With PBEsol+U, we obtain for SrNi4O8 [R-3m] an electronic dielectric constant of 6.52, an ε$_{ionic}$ of 3.95, a real part of the refractive index of 2.55, a linear birefringence of 1.094, a below-gap reflectance of 0.191 and an electronic polarizability volume of 25.6 Å³ per formula unit.
Calculations on Ca$_2$Mn$_2$O$_2$SeS [Cm] with r2SCAN yield a calcium phonon band centre of 194 1/cm, a manganese phonon band centre of 178 1/cm, an oxygen phonon band centre of 391 1/cm, a selenium phonon band centre of 139 1/cm and a sulfur phonon band centre of 214 1/cm.
With r2SCAN+rVV10, we obtain for In$_5$P$_3$S$_3$ [Pmm2] a phonon free energy at 50 K of 36 meV atom⁻¹, a phonon free energy at 100 K of 31 meV atom⁻¹, a phonon free energy at 200 K of 12 meV atom⁻¹, a phonon free energy at 298 K of -18 meV atom⁻¹, a phonon free energy at 600 K of -150 meV atom⁻¹ and a phonon free energy at 1000 K of -385 meV atom⁻¹.
With r2SCAN, we obtain for BaSn(BO$_3$)$_2$ [R-3] (at 300 K) a cubic anharmonic force as a percentage of the harmonic force at classical thermal displacements of 14, a 100 × τ$_{4ph}$⁻¹/τ$_{total}$⁻¹ for heat-carrying modes of 16 and a 100 × κ$_C$/(κ$_P$ + κ$_C$) of 6.
With HSE06 + spin-orbit coupling, we obtain for hole-type charge carriers in Ge(SO$_3$)$_2$ [P2$_1$/c] (remark: The holes are so heavy that they may hop rather than move in bands, which the calculation assumes) a thermopower S with 1e+18 carriers/cm³ at 300 K of 814 μV/K, a thermopower S with 1e+19 carriers/cm³ at 300 K of 615 μV/K, a thermopower S with 1e+20 carriers/cm³ at 300 K of 417 μV/K and a thermopower S with 1e+21 carriers/cm³ at 300 K of 220 μV/K.
With r2SCAN+rVV10, we obtain for Sr2ZnP2 [Cmc21] (at 300 K) a phonon thermal conductivity along the a axis of 1.9 W/(m·K), a lattice thermal conductivity along [010] of 0.64 W/(m·K) and a c-axis lattice thermal conductivity of 1.5 W/(m·K).
Calculations on n-type conduction in In$_2$(C$_2$O$_4$)(SeO$_3$)$_2$·4H$_2$O [P-1] with HSE06 + spin-orbit coupling (remark: The electrons are so heavy that they may hop rather than move in bands, which the calculation assumes) yield a thermopower S with 1e+18 carriers/cm³ at 300 K of -695 μV/K, a thermopower S with 1e+19 carriers/cm³ at 300 K of -497 μV/K, a thermopower S with 1e+20 carriers/cm³ at 300 K of -299 μV/K and a thermopower S with 1e+21 carriers/cm³ at 300 K of -103 μV/K.
With r2SCAN+U and HSE06, we obtain for ferropseudobrookite (ferrous dititanate) a centre of the most intense infrared absorption band of 384 1/cm, an integrated molar absorption coefficient of the strongest IR band of 2708 km/mol, a total IR intensity of 11682 km/mol and a highest polar LO phonon frequency of 860 1/cm.
Calculations on ZnGeP2 [P-4m2] (at 600 K) with r2SCAN yield a phononic part of the thermal conductivity of 23 W/(m·K), a κ$_{lat}$ without phonon-isotope scattering of 24 W/(m·K), a lattice thermal conductivity at a grain size of 100 nm of 9.9 W/(m·K), a lattice thermal diffusivity (D$_{lat}$) of 11 mm²/s, an isochoric heat capacity per unit volume of 2.02 MJ/(m³ K) and an anharmonic phonon linewidth as a percentage of phonon frequency (weighted by heat capacity) of 1.4.
Calculations on Li$_2$SeO$_4$·H$_2$O [P2$_1$] with r2SCAN yield a dominant Raman mode frequency of 851 1/cm, a % of total integrated Raman intensity in the dominant peak of 26, an absolute Raman efficiency of the dominant peak of 75 ×10⁻⁹ per cm per sr, a Raman efficiency summed over all modes of 290 ×10⁻⁹ per cm per sr and an isotropic average of the electronic dielectric tensor of 2.34.
With HSE06 + spin-orbit coupling, we obtain for CuHgInTe$_3$ [Cm] a zero-doping Seebeck coefficient at 300 K in the third most conductive principal direction of -518 μV/K, a zero-doping Seebeck coefficient at 600 K in the third most conductive principal direction of -259 μV/K and a zero-doping Seebeck coefficient at 900 K in the third most conductive principal direction of -179 μV/K.
With HSE06 + spin-orbit coupling, we obtain for n-type conduction in Ag$_2$CuSbS$_4$ [I-42m] a thermopower S with 1e+18 carriers/cm³ at 300 K of -258 μV/K, a thermopower S with 1e+19 carriers/cm³ at 300 K of -100 μV/K and a thermopower S with 1e+20 carriers/cm³ at 300 K of -60 μV/K.
Calculations on ordered Ca$_3$BiAs$_{0.5}$P$_{0.5}$ [P2$_1$/c] with r2SCAN+rVV10 yield a phonon free energy at 50 K of 26 meV atom⁻¹, a phonon free energy at 100 K of 20 meV atom⁻¹, a phonon free energy at 200 K of -4 meV atom⁻¹, a phonon free energy at 298 K of -39 meV atom⁻¹, a phonon free energy at 600 K of -191 meV atom⁻¹ and a phonon free energy at 1000 K of -451 meV atom⁻¹.
With r2SCAN, we obtain for InTaO4 [C2/m] (at 300 K) a lattice contribution to the thermal conductivity along a within one grain of size 100 nm of 3.2 W/(m·K), a lattice thermal conductivity along the b axis within a single 100 nm grain of 7.1 W/(m·K) and a lattice thermal conductivity along the c axis within a single 100 nm grain of 2.9 W/(m·K).
Calculations on n-type conduction in NaCuTiS$_3$ [Pnma] with r2SCAN + spin-orbit coupling (remark: The undoped crystal's own electrons and holes change the coefficient by 10 μV/K or more up to 10¹⁸ per cm³ at 300 K, up to 10²⁰ at 600 K and up to 10²⁰ at 900 K, and the second set's often at heavier doping and lower temperature too. Those values, of which some even have their sign reversed, hang on the gap, and on giving electrons and holes the same relaxation time. r2SCAN usually makes a gap too narrow. HSE06 gives these bands a gap of 0.96 eV) yield a thermopower S with 1e+18 carriers/cm³ at 300 K of -375 μV/K, a thermopower S with 1e+19 carriers/cm³ at 300 K of -431 μV/K, a thermopower S with 1e+20 carriers/cm³ at 300 K of -238 μV/K and a thermopower S with 1e+21 carriers/cm³ at 300 K of -52 μV/K.
Calculations on Mg$_4$SiS$_6$ [Cc] with r2SCAN yield a d$_{NN}$(Si–S) of 2.10 Å and a d$_{NN}$(Mg–S) of 2.45 Å.
With r2SCAN, we obtain for CuMn2GeS4 [I-42m] an average self-force constant of Cu of 55 N/m, an average self-force constant of Mn of 106 N/m, an average self-force constant of Ge of 140 N/m and an average self-force constant of S of 109 N/m.
Calculations on hole-type charge carriers in antifluorite rubidium sulphide with HSE06 + spin-orbit coupling yield a thermopower S with 1e+18 carriers/cm³ at 300 K of 814 μV/K, a thermopower S with 1e+19 carriers/cm³ at 300 K of 616 μV/K, a thermopower S with 1e+20 carriers/cm³ at 300 K of 418 μV/K and a thermopower S with 1e+21 carriers/cm³ at 300 K of 220 μV/K.
With r2SCAN, we obtain for InGeF$_7$ [P2$_1$] (remark: signs depend on the cell's orientation) an electro-optic coefficient r$_{61}$ of -0.41 pm/V, an electro-optic coefficient r$_{32}$ of 0.23 pm/V, an electro-optic coefficient r$_{41}$ of -0.11 pm/V, an electro-optic coefficient r$_{12}$ of 0.09 pm/V, an electro-optic coefficient r$_{63}$ of 0.08 pm/V and an electro-optic coefficient r$_{52}$ of -0.03 pm/V.
Calculations on CrPTeS$_3$ [C2/m] (at 300 K) with r2SCAN+rVV10 yield a phonon thermal conductivity along the a axis of 8.2 W/(m·K), a lattice thermal conductivity along [010] of 5.9 W/(m·K) and a c-axis lattice thermal conductivity of 1.3 W/(m·K).
With HSE06 + spin-orbit coupling, we obtain for hole-type charge carriers in Ba$_3$Y$_2$O$_6$ [I4/mmm] a thermopower S with 1e+18 carriers/cm³ at 300 K of 572 μV/K, a thermopower S with 1e+19 carriers/cm³ at 300 K of 374 μV/K, a thermopower S with 1e+20 carriers/cm³ at 300 K of 180 μV/K and a thermopower S with 1e+21 carriers/cm³ at 300 K of 88 μV/K.
With r2SCAN, we obtain for Ag$_2$TiTeO$_6$ [R3] a highest linear electro-optical (Pockels) coefficient of 4.44 pm/V, a largest EO figure of merit n³r of 53.3 pm/V and a maximum electro-optic figure of merit n³r/ε (ε along the field) of 3.38 pm/V.
Calculations on K$_3$Co$_2$F$_7$ [C2] with r2SCAN+U yield a specific isochoric heat capacity c$_v$ at T = 298 K of 0.731 J/(g K).
Calculations on SmCo₃Ga₂ [#191] with r2SCAN yield an average self-force constant of Sm of 104 N/m, an average self-force constant of Co of 118 N/m and an average self-force constant of Ga of 125 N/m.